| compound | space group | method | magnetic moment [μB/atom] |
|---|---|---|---|
| Al₂Co₃Si | P4/mmm, no. 123 | HSE06 | 0.31 |